[DFT-r2SCAN] amorphous phase of In-Ga-Zn-O with 1:3:6 cation stoichiometry, O atom (bonded to 1 Ga and 2 Zn; 3.10 Å from the defect) at interstitial H (charge -1; as H on metal; nearest metals Ga at 1.6 Å, Zn at 1.9 Å, Zn at 2.6 Å, Ga at 2.7 Å and Ga at 3.1 Å) (remark: not checked against measurements; a learned potential made the glass; usually not the lowest form at this charge; without the cell's charged background, about 0.2 eV higher per unit of positive charge; with the core hole its sign may differ): initial-state O 1s core-level binding energy shift relative to the O average in the defect-free film = -0.47 eV, change in the atom's initial-state O 1s binding energy on introducing the defect = -0.04 eV
[r²SCAN-D4//ωB97X-D3(BJ)] Zr(OH)2⁺ + F + 2e⁻ channel in electron ionization of gaseous ZrF(OH)2 (remark: not checked against measurements): thermodynamic threshold energy at 0 K = 13.05 eV